HfVTc in Imma, (103) surface by r2SCAN → surface energy 2.89 J/m2
Gd-Mg-Ni compound GdMgNi$_{4}$ in #216 by r2SCAN, harmonic → lowest optical phonon at Γ (negative if imaginary) by r2SCAN 136 cm⁻¹, highest phonon at Γ without the LO shift by r2SCAN 293 cm⁻¹, lowest phonon among the waves that double the cell (negative if imaginary) by r2SCAN 80 cm⁻¹, most imaginary phonon (negative, or 0 if there is none) by r2SCAN 0 cm⁻¹, top of the phonon spectrum by r2SCAN 293 cm⁻¹, mean phonon frequency by r2SCAN 178 cm⁻¹
strontium iridium oxide Sr$_{2}$Ir$_{3}$O$_{8}$ in #12 by r2SCAN → bulk modulus 129 GPa
Co-Ga-Sn compound Co$_{4}$Ga$_{3}$Sn in #166, (11$\bar{2}$0) facet by r2SCAN → surface energy 1.32 J/m2
lanthanum platinum oxide La$_{2}$Pt$_{2}$O$_{7}$ in #227 by r2SCAN → bulk modulus 192 GPa
Te4O9 in R-3 by HSE06 → calculated least direct gap 3.76 eV
double perovskite WFeCa$_{2}$O$_{6}$ by r2SCAN+U → energy of formation -2.68 eV/atom
silver magnesium gallium selenide AgMgGaSe$_{3}$ in #20 by r2SCAN+rVV10 → net moment 0.00 μB/atom
calcium iridium nitride Ca$_{2}$IrN$_{2}$ in #139 by r2SCAN → largest atomic moment 0.19 μB, magnetisation 0.00 T, size of the spin polarisation at Fermi level 0.00 %, lead of parallel spins over the best other order -6 meV per magnetic atom
Al$_{2}$CS in #166 by a learned potential, harmonic, on a structure that the potential relaxed and DFT didn't → lowest optical phonon at Γ (negative if imaginary) by a learned potential 97 cm⁻¹, highest phonon at Γ without the LO shift by a learned potential 880 cm⁻¹, lowest phonon among the waves that double the cell (negative if imaginary) by a learned potential 22 cm⁻¹, most imaginary phonon (negative, or 0 if there is none) by a learned potential 0 cm⁻¹, top of the phonon spectrum by a learned potential 912 cm⁻¹, mean phonon frequency by a learned potential 409 cm⁻¹
Al3C in R-3m by r2SCAN → energy of formation -0.01 eV/atom
Ba4InSbO8 in Cmmm by HSE06 → calculated least direct gap 4.28 eV, calculated band gap with spin-orbit coupling 4.19 eV